- 1,3-cyclohexadiene/Mo(321) adsorption system, chd: 1,3-cyclohexadiene: RPBE//rev-vdW-DF2 (remark: the same calculation in rev-vdW-DF2 missed its lab check on binding energies) free energy of adsorption with harmonic vibrational contributions at 200 °C and 10 Pa -0.38 eV, free energy of adsorption with harmonic vibrational contributions at 300 °C and 10 Pa -0.11 eV, free energy of adsorption with harmonic vibrational contributions at 400 °C and 10 Pa 0.16 eV